Compound; Space group; System; Method; Calculated smallest direct gap [eV]
delafossite LaCuO2; R-3m; -1.6% biaxial strain in the (10-10) plane; DD-r2SCANH+SOC; 4.430